First-principles data

We ran r²SCAN on tetragonal intermetallic CoPdZn₂(110) surface [P4/mmm, no. 123] (6.2 Å slab) and found that its surface energy is 1.31 J/m².
When tetragonal intermetallic MgTi₄Rh₅(110) surface [P4/mmm, no. 123] (6.6 Å slab) is calculated with r²SCAN, the surface energy is 1.74 J/m².
We ran DFT-LDA on trigonal intermetallic Co₂AuCu₃Sn₆(112̄0) surface [P312, no. 149] (3.5 Å slab) (remark: doubtful: it includes the strain energy of another functional's geometry) and found that its surface energy is 1.12 J/m².
When orthorhombic intermetallic AuCu₃In(001) surface [Imma, no. 74] (19.1 Å slab) is calculated with PET-MAD-S 1.6 (machine-learned potential), the surface energy is 1.24 J/m².
We ran PET-OMat-S (machine-learned potential) on monoclinic intermetallic V₇W₂Mo₂(001) surface [C2/m, no. 12] (5.7 Å slab) and found that its surface energy is 2.91 J/m².
When tetragonal intermetallic Ca₂ScPd₃(110) surface [P4/mmm, no. 123] (9.5 Å slab) is calculated with BEEF-vdW (remark: doubtful: it includes the strain energy of another functional's geometry), the surface energy is 0.78 J/m².
We ran HSEsol on orthorhombic intermetallic CoIn₂(010) surface [Fddd, no. 70] (7.0 Å slab) (remark: doubtful: it includes the strain energy of another functional's geometry) and found that its surface energy is 0.25 J/m².
We ran GGA-PBEsol on the (110) surface of RuPt2Ni2Al5 [P4mm] (8.5 Å film) and found that its surface energy is 1.66 J/m².
We ran GGA-PBEsol on the (001) surface of Co4Ni [Immm] (6.1 Å film) and found that its surface energy is 2.94 J/m².
When trigonal Sr₂Ni₄GeSi(101̄0) surface [P3̄m1, no. 164] (3.5 Å slab) is calculated with GGA-PBEsol, the surface energy is 1.65 J/m².
We ran DFT-LDA on a (010) slab of monoclinic CsRb₄F₅ (cesium rubidium fluoride) [C2/m, no. 12] (6.0 Å slab) (remark: doubtful: it includes the strain energy of another functional's geometry) and found that its surface energy is 0.55 J/m².
When the (100) surface of TaW4Mo4 [I4/mmm] (18.9 Å film) is calculated with EAM (force field), the surface energy is 2.55 J/m².
We ran GGA-PBEsol on rhombohedral intermetallic Co₂PdNi₂(101̄1) surface [R3̄m, no. 166] (8.8 Å slab) and found that its surface energy is 2.39 J/m².
We ran SCAN+rVV10 on the (010) surface of CsLiCdO2 [P-1] (11.2 Å film) (remark: doubtful: it includes the strain energy of another functional's geometry) and found that its surface energy is 0.69 J/m².
When the (11-20) surface of Co4PdNi [P-6m2] (3.8 Å film) is calculated with WC (remark: doubtful: it includes the strain energy of another functional's geometry), the surface energy is 2.90 J/m².
When a (101) slab of tetragonal ZnAl₂Se₄ (zinc aluminum selenide) [I4̄2m, no. 121] (4.9 Å slab) is calculated with BLYP (remark: doubtful: it includes the strain energy of another functional's geometry), the surface energy is 0.37 J/m².
When a (112̄0) slab of hexagonal YPd₂Sb (yttrium palladium antimonide) [P6₃/mmc, no. 194] (11.3 Å slab) is calculated with r2SCAN+SOC (remark: doubtful: it includes the strain energy of another functional's geometry), the surface energy is 1.17 J/m².
We ran GGA-PBEsol on tetragonal intermetallic YScGa(100) surface [P4/nmm, no. 129] (6.4 Å slab) and found that its surface energy is 1.29 J/m².
We ran r²SCAN on monoclinic intermetallic V₅Ru₂(100) surface [C2/m, no. 12] (13.9 Å slab) and found that its surface energy is 3.37 J/m².
When a (110) slab of cubic ZrRhAs (zirconium rhodium arsenide) [F4̄3m, no. 216] (10.7 Å slab) is calculated with r²SCAN, the surface energy is 1.80 J/m².
When the (10-10) surface of Y6RuGa2 [P-62m] (20.0 Å film) is calculated with SevenNet-l3i5 (machine-learned potential), the surface energy is 0.78 J/m².
When monoclinic intermetallic IrCo₂Cu₂Al₅(010) surface [C2/m, no. 12] (4.0 Å slab) is calculated with BLYP (remark: doubtful: it includes the strain energy of another functional's geometry), the surface energy is 1.30 J/m².
We ran MS0 on a (010) slab of monoclinic Hf₂NiP (hafnium nickel phosphide) [P2₁/m, no. 11] (7.1 Å slab) (remark: doubtful: it includes the strain energy of another functional's geometry) and found that its surface energy is 2.26 J/m².
When monoclinic Ga₄N₃As(010) surface [Cm, no. 8] (5.0 Å slab) is calculated with HSEsol (remark: doubtful: it includes the strain energy of another functional's geometry), the surface energy is 0.95 J/m².